Simulation summary

compound	case	functional	remark	result
[Zn(H<sub>2</sub>O)<sub>6</sub>]²⁺ + C<sub>2</sub>H<sub>4</sub>NO<sub>2</sub>⁻ = [Zn(C<sub>2</sub>H<sub>4</sub>NO<sub>2</sub>)(H<sub>2</sub>O)<sub>4</sub>]⁺ + 2 H<sub>2</sub>O (aqueous)	ligand, in any protonation state: glycinate	DLPNO-CCSD(T)/CBS//B3LYP-D4 plus ωB97M-V/SMD solvation with no outer waters	the same calculation in ωB97M-V/SMD missed its lab check; the method's mean absolute error on like measurements is 9.5 log units	log stability constant (log₁₀ K) at 25 °C 13.8
first transition state in the aqueous cleavage of the Si-H bond of Si(GeH3)3-H (a cluster model of SiGe) by HF2⁻	3 further explicit waters, etchant at 1 mol/L, associative path; at this point: Si-F forms and 2 H transfers	ωB97M-V/SMD//B3LYP-D4	-	Wiberg index of the scissile Si–H bond to the leaving group 0.93; net atomic charge of the silicon centre from intrinsic atomic orbitals 0.35 e; net atomic charge of the leaving H from IAO population analysis -0.12 e; Wiberg bond index of the forming Si–F bond 0.17
amorphous SiO2 with 4.1 OH per nm²	reaction [C4H10O3P]* + Ru(chd)(CO)3 → [C4H10O3P]Ru(chd)(CO)2* + CO (Ru(chd)(CO)3 = tricarbonyl(1,3-cyclohexadiene)ruthenium) at a full inhibitor layer of butylphosphonic acid (bound by BuPO3H2 + OH* → PC4H10O3* + H2O; 3.4 per nm²), less one molecule per cell,, 1.45 nm² cell, gas at 10 Pa	transition-state theory on optB88-vdW//r2SCAN+rVV10	not checked against measurements; no saddle was found; one patch of a glass that a learned potential made; the products lie above the transition state; the slab has a lower form; with estimated vibrations	log10 of the reactive sticking coefficient at 250 °C -8.0
amorphous InGaZnO<sub>4</sub> (a-InGaZnO<sub>4</sub>)	H atom (of a hydroxyl; nearest O at 0.984 and 1.71 Å; its O has Ga at 1.96 Å (which has 4 O), Zn at 2.16 Å (4 O), Ga at 2.17 Å (5 O)) at interstitial H (charge -1; as a hydroxyl; nearest metals Zn at 2.3 Å, Ga at 2.3 Å, Ga at 2.5 Å, Ga at 2.6 Å and Zn at 2.9 Å)	HSE06 on r2SCAN geometries	such values missed their lab check, which had only other elements; a learned potential made the glass; it may ionize in a larger cell; metals trap two of the electrons, and in HSE06 such forms are almost never as stable as charge +1	²H quadrupole coupling C_Q (eQV_zz/h) 0.236 MHz; quadrupolar asymmetry parameter η<sub>Q</sub> 0.02
B-doped wurtzite AlN with B on 16.7% of cation sites	(0001) layer, -3% biaxial strain, one quasi-random Al<sub>40</sub>B<sub>8</sub>N<sub>48</sub> structure, lowest polarization-inversion path found with no constraint on the path, 48 formula units	r²SCAN	not checked against measurements	polarization reversal barrier 77.5 meV per formula unit
clean (110)-oriented InP surface	reaction AsH2C(CH3)3(g) → AsHC(CH3)3* + H* (dissociative adsorption; AsHC(CH3)3 goes to the In atom and H to the P atom) at two bonded surface atoms (bare In and bare P), simulation box cross-sectional area: 1.47 nm2	r2SCAN+rVV10	-	product bond length r(As–In) for the newly formed bond 2.62 Å; product bond length r(H–P) for the newly formed bond 1.42 Å
non-crystalline TiO<sub>2</sub>	one H2 molecule	rev-vdW-DF2 on r2SCAN+rVV10 geometries	not checked against measurements; a learned potential made the glass	energy of solution at the energetically preferred site (w.r.t. the free gas, negative means bound, median of 5 model cells) 0.18 eV
aluminum nitride	O hopping between interstitial positions, path: the lowest for long-range travel, charge 0	r²SCAN	a rival form or path lies close; not checked against measurements	migration energy E<sub>m</sub> at ΔV/V<sub>0</sub> = -1.5% (hydrostatic) 1.782 eV; migration energy E<sub>m</sub> at ΔV/V<sub>0</sub> = +1.5% (hydrostatic) 1.746 eV; activation energy for migration under -2% biaxial strain in the (001) plane 2.032 eV; E<sub>m</sub> under [100] uniaxial stress at -1% strain (most favourable orientation) 1.797 eV; E<sub>m</sub> under [100] uniaxial stress at +1% strain (most favourable orientation) 1.713 eV